Calculated properties

1. Zn2GaPN4 (space group Pmn21, #31): G₀W₀@r2SCAN G₀W₀ onset energy for fast impact ionization by hot electrons 10.3 eV, calculated G₀W₀ QP energy gap taken as input to the ionization rates 3.90 eV, fast impact ionisation onset E_onset for holes (G₀W₀) 8.5 eV, G_0W_0 lifetime τ_e at E − E_CBM = 15 eV 1.53 fs
2. WMoO6 (space group C2): r2SCAN+U ρ 5.72 g/cm³
3. TlCa2SbO6 (space group P21/c, #14), wavelength: 266, thickness: 1000, diameter: 30, bias: 2, gap: HSE06, bands: semilocal: AMSET (on r2SCAN's bands) electron mobility (μ_e) in the PD 44.3 cm2/V·s, μ_h (photodiode) 1.9 cm2/V·s
4. PbSnS2 (space group P21/c): HSE calculated band gap 1.52 eV [experiment: PbSnS2 (Pnma): optical gap = 1.05 eV]